At the r2SCAN level, O in an interstitial position in Fe₇InN₂ in #225 shows an effective volume of one added oxygen atom of 8.2 Å^3 and a ΔM_tot of the cell on adding one O atom of 2.05 Bohr magnetons.

At the r2SCAN level, O in an interstitial position in Sr₆Cu₃N₅ in #105 shows an effective volume of one added oxygen atom of 11.1 Å^3 and a ΔM_tot of the cell on adding one O atom of 1.99 Bohr magnetons.